Computed values

Task: estimate the HSEsol result for Pt on Si's site in α-quartz SiO2 [P3221] (in its lowest form at each charge) (remark: a doubtful state; depends on the cell's size; not checked against measurements).
Answer: pressure coefficient of the transition level's height above the valence band (0/-1) 73 meV/GPa and pressure coefficient of the transition level's depth below the conduction band (0/-1) 31 meV/GPa

Task: estimate the DD-r²SCAN result for a vacancy of La next to a vacancy of O in rhombohedral LaAlO3 [R-3c] (in its lowest form at each charge) (remark: rough, as the host's stress is far from linear; depends on the cell's size; not checked against measurements).
Answer: pressure coefficient of the transition level's height above the valence band (+1/0) -17 meV/GPa and pressure coefficient of the transition level's depth below the conduction band (+1/0) 8 meV/GPa